Computed values

| Crystal | Symmetry | Method | Result |
|---|---|---|---|
| Co2CaSi2 | I4/mmm | r2SCAN | enthalpy of formation -0.56 eV/atom |
| MnNaCsTe2 | I-4m2 | HSE06 | net magnetic moment μ 1.00 μ_B/atom |